Calculated properties

When 1T-niobium(IV) selenide is calculated with PBE+D3(BJ), the lowest optical phonon at the zone centre (negative if imaginary) is 150.7 cm⁻¹.
When GaB3N2P2 (space group Pmm2) is calculated with rVV10, the density is 2.853 g/cm³, the mean distance to the nearest neighbour is 1.621 Å, the lattice constant a is 3.075 Å, the lattice constant b is 6.764 Å, the lattice constant c is 5.375 Å and the mean distance from the P site to its first shell of neighbours is 1.888 Å.
We ran DFT (PBE) on ordered Mg0.5Zn0.5O (space group R-3m) (-0.5% (0001) biaxial strain) (remark: without LO-TO splitting) and found that its highest zone-center phonon frequency is 534 cm⁻¹.
When Pd3CoSi8 (space group Pmmm) is calculated with RPBE (remark: doubtful: it includes the strain energy of another functional's geometry), the formation energy is -0.2 eV per atom.
When GeSi4C (space group Imm2) is calculated with PET-OMat-S (machine-learned potential) (remark: without LO-TO splitting), the highest zone-center phonon frequency is 573 cm⁻¹.
We ran DFT (PBE) on Cd2EuNa (space group P4/mmm) and found that its volume is 29 Å³ per atom.
We ran PW91 on Ni2ZrCoSi4 (space group Pm) and found that its volume is 14 Å³ per atom.
We ran DFT-LDA on Ga2Al2AsSb3 (space group R3m) (-2.25% uniaxial strain along [0001]) (remark: doubtful: the gap is so narrow that the bands may be inverted) and found that its mean electron effective mass is 0.10 electron masses.